VN (P-6m2), Sc migration by the vacancy mechanism, on V's site, paired with a vacancy of V, rich limits set by the pure elements or spontaneous vacancies, ignoring other compounds
functional: PBEsol on r2SCAN geometries
remark: the same calculation in r2SCAN missed its lab check; a structure wasn't relaxed in its final electronic state; diffusion in real samples may be far faster
E_a for diffusion, equilibrium c_v, V-rich: 6.85 eV
E_a for diffusion, equilibrium c_v, N-rich: 4.09 eV

WSi2 (I4/mmm), Cd migration by the vacancy mechanism, on Si's site, paired with a vacancy of Si, rich limits set by the pure elements or spontaneous vacancies, ignoring other compounds
functional: DFT (r2SCAN)
remark: this method missed its lab check; may not be converged with the cell's size; diffusion in real samples may be far faster
E_a for diffusion, equilibrium c_v, W-rich: 2.50 eV
E_a for diffusion, equilibrium c_v, Si-rich: 2.97 eV

hexagonal Hf (P63/mmc), lanthanum diffusion via vacancies, substituting for Hf, as a complex with a vacant Hf site
functional: RPBE on r2SCAN geometries
remark: the same calculation in r2SCAN missed its lab check on differences between solutes
intrinsic diffusion activation energy (equilibrium vacancies): 2.89 eV
E_a for diffusion at constant c_v: 0.64 eV

hexagonal Os (P63/mmc), calcium diffusion via vacancies, substituting for Os, as a complex with a vacant Os site
functional: DFT (r2SCAN)
remark: this method missed its lab check on differences between solutes
intrinsic diffusion activation energy (equilibrium vacancies): 5.45 eV
E_a for diffusion at constant c_v: 2.18 eV